Simulation summary

RPBE on rescaled r2SCAN geometries run on TaN in P-6m2, phosphorus trapped by the nitrogen vacancy (remark: not checked against measurements; the small cell strains the interstitial, raising its energy) finished: common logarithm of the vacancy content per matrix atom that puts half of the P in P–vacancy complexes at 100 °C = -111.6, common logarithm of the vacancy content per matrix atom that puts half of the P in P–vacancy complexes at 400 °C = -61.6, common logarithm of the vacancy content per matrix atom that puts half of the P in P–vacancy complexes at 800 °C = -38.5